DFT results

compound; space group; theory; surface formation energy [J m⁻²]
Ba3Sr6Mg6Cu6As4P8 (1 3 4); C2/m, No. 12; r2SCAN; 0.78
Au7Hg (10-10); P-6m2, No. 187; r2SCAN; 0.74